Simulation summary

According to r2SCAN, SnPbZn10 (I41/amd, no. 141) has an atomic volume of 17.2 A^3/atom.
At the r2SCAN+rVV10 level, AlTiN2 (R-3m) shows a G of 212 GPa and a Young's modulus of 510 GPa. In experiments on Ti0.5Al0.5N (alloy), the Young's modulus is 450 GPa (film, approximate, sputtered coating, residual stress -1.5 GPa).